When hcp magnesium is calculated with PBE, the frequency of the lowest Γ-point optical mode (negative values denote imaginary frequencies) is 157.7 cm⁻¹.